{"compound": "O interstitial defect in amorphous InGaZnO4", "system": "at a site where it rests at charge 0 as a peroxide ion, with O bonded to Ga at 2.05 Å, and O bonded to In at 2.15 Å, In at 2.21 Å, In at 2.65 Å, Fermi level at the conduction band minimum, against ½O2", "method": "DD-PBE0", "remark": "a learned potential made the glass; not checked against measurements, and a related check on crystals missed; a single hole may be bound too weakly; one site in one model", "formation energy (charge -1) [eV]": 0.21}
{"compound": "SiN(CH3)2 on Si-terminated CoSi2(111)", "method": "RPBE//rev-vdW-DF2", "remark": "the same calculation in rev-vdW-DF2 missed its lab check", "formation energy (against CH4(g), NH3(g), SiH4(g) and H2(g)) [eV]": 1.55}
{"compound": "CCO adsorbed on Ru(0001) already carrying 13.8 O adatoms per square nanometre", "system": "1.02 nm² cell", "method": "RPBE//rev-vdW-DF2", "remark": "the same calculation in rev-vdW-DF2 missed its lab check on clean surfaces", "formation energy (against CH4(g), H2O(g) and H2(g)) [eV]": 5.13, "change in adsorption energy from the clean surface (positive if weaker) [eV]": 2.01}
{"compound": "SiH2OC(CF3)(CHC(CF3)(O))/Ir(111)", "method": "rev-vdW-DF2", "remark": "this method missed its lab check; a pose with a barely broken bond is lower; some starts fell apart, so it may be short-lived", "formation energy (against H2O(g), CH4(g), SiH4(g), HF(g) and H2(g)) [eV]": 6.66}